{"formula": "SrCo2As2", "sg": "I4/mmm", "case": "Co and Sr on each other's sites, charge: 0", "xc": "r2SCAN", "remark": "ends as another defect, in which an exchanged atom lies far from the site that it was given", "energy to exchange two nearby atoms [eV]": 4.51}
{"formula": "Fe₂Pd₇", "sg": "Fmmm, no. 69", "case": "one iron and one palladium atom with their lattice sites swapped, charge: 0", "xc": "r2SCAN", "energy to exchange two nearby atoms [eV]": 0.30}
{"formula": "La2Ti2O7", "sg": "Cmc21", "case": "La and Ti on each other's sites, charge: 0", "xc": "r2SCAN", "energy to exchange two nearby atoms [eV]": 3.45}
{"formula": "platinum(IV) pyrophosphate (PtP₂O₇)", "sg": "P2₁/c, no. 14", "case": "one oxygen and one phosphorus atom with their lattice sites swapped, charge: 0", "xc": "r2SCAN", "remark": "ends as another defect, in which an exchanged atom lies far from the site that it was given", "energy to exchange two nearby atoms [eV]": 9.38}
{"formula": "copper(II) orthovanadate (Cu₃V₂O₈)", "sg": "P2₁/c, no. 14", "case": "one copper and one vanadium atom with their lattice sites swapped, charge: 0", "xc": "r2SCAN", "energy to exchange two nearby atoms [eV]": 2.87}
{"formula": "chalcopyrite copper aluminium ditelluride", "case": "one aluminum and one copper atom with their lattice sites swapped, charge: 0", "xc": "r2SCAN+rVV10", "energy to exchange two nearby atoms [eV]": 0.98}
{"formula": "BaRh₂Si₂", "sg": "P2₁/c, no. 14", "case": "one rhodium and one silicon atom with their lattice sites swapped, charge: 0", "xc": "r2SCAN", "energy to exchange two nearby atoms [eV]": 3.42}
{"formula": "CuPt-ordered GaAlAs2", "sg": "R3m", "case": "Al and Ga on each other's sites, charge: 0", "xc": "r2SCAN", "energy to exchange two nearby atoms [eV]": 0.00}
{"formula": "AlLa₃S₇Ti", "sg": "P6₃, no. 173", "case": "one aluminum and one titanium atom with their lattice sites swapped, charge: 0", "xc": "r2SCAN", "energy to exchange two nearby atoms [eV]": 1.71}
{"formula": "BiSb₂Te₃", "sg": "P-3m1, no. 164", "case": "one bismuth and one antimony atom with their lattice sites swapped, charge: 0", "xc": "r2SCAN+rVV10", "energy to exchange two nearby atoms [eV]": -0.01}
{"formula": "CuSiTi", "sg": "Pnma, no. 62", "case": "one copper and one silicon atom with their lattice sites swapped, charge: 0", "xc": "r2SCAN", "energy to exchange two nearby atoms [eV]": 1.49}
{"formula": "BaAl2As2", "sg": "P21/c", "case": "Al and Ba on each other's sites, charge: 0", "xc": "r2SCAN+rVV10", "remark": "ends as another defect, in which an exchanged atom lies far from the site that it was given", "energy to exchange two nearby atoms [eV]": 2.99}
{"formula": "calcium-ferrite-type CaGa2O4", "sg": "Pnma", "case": "Ca and Ga on each other's sites, charge: 0", "xc": "r2SCAN", "remark": "ends as another defect, in which an exchanged atom lies far from the site that it was given", "energy to exchange two nearby atoms [eV]": 2.60}
{"formula": "CaCu₃Ir₄O₁₂", "sg": "Im-3, no. 204", "case": "one copper and one iridium atom with their lattice sites swapped, charge: 0", "xc": "r2SCAN", "energy to exchange two nearby atoms [eV]": 0.89}
{"formula": "C₆H₈CoO₄", "sg": "C2/c, no. 15", "case": "one carbon and one oxygen atom with their lattice sites swapped, charge: 0", "xc": "r2SCAN+rVV10", "remark": "ends as another defect, in which an exchanged atom lies far from the site that it was given", "energy to exchange two nearby atoms [eV]": 3.59}
{"formula": "LaCuW2O8", "sg": "P-1", "case": "Cu and La on each other's sites, charge: 0", "xc": "r2SCAN", "remark": "ends as another defect, in which an exchanged atom lies far from the site that it was given", "energy to exchange two nearby atoms [eV]": 2.12}
{"formula": "A15 Ti3Ir", "sg": "Pm-3n", "case": "Ir and Ti on each other's sites, charge: 0", "xc": "r2SCAN", "energy to exchange two nearby atoms [eV]": 1.27}
{"formula": "Ba2TaN3", "sg": "C2/c", "case": "Ba and Ta on each other's sites, charge: 0", "xc": "r2SCAN", "energy to exchange two nearby atoms [eV]": 4.40}
{"formula": "CuGaHg₂Te₄", "sg": "I-42m, no. 121", "case": "one copper and one mercury atom with their lattice sites swapped, charge: 0", "xc": "r2SCAN+rVV10", "energy to exchange two nearby atoms [eV]": 0.04}
{"formula": "Sr3CaIrO6", "sg": "R-3c", "case": "Ca and Sr on each other's sites, charge: 0", "xc": "r2SCAN", "energy to exchange two nearby atoms [eV]": 0.97}
{"formula": "Dy₂K₃Te₆Y", "sg": "C2/m, no. 12", "case": "one dysprosium and one yttrium atom with their lattice sites swapped, charge: 0", "xc": "r2SCAN+rVV10", "energy to exchange two nearby atoms [eV]": 0.00}
{"formula": "RbYbSb", "sg": "P4/nmm", "case": "Rb and Yb on each other's sites, charge: 0", "xc": "r2SCAN+rVV10", "energy to exchange two nearby atoms [eV]": 2.37}
{"formula": "tetracobalt nitride (Co₄N)", "sg": "Pm-3m, no. 221", "case": "one cobalt and one nitrogen atom with their lattice sites swapped, charge: 0", "xc": "r2SCAN", "remark": "ends as another defect, in which an exchanged atom lies far from the site that it was given", "energy to exchange two nearby atoms [eV]": 5.21}
{"formula": "NiAs-type BiRh", "case": "one bismuth and one rhodium atom with their lattice sites swapped, charge: 0", "xc": "r2SCAN", "energy to exchange two nearby atoms [eV]": 3.85}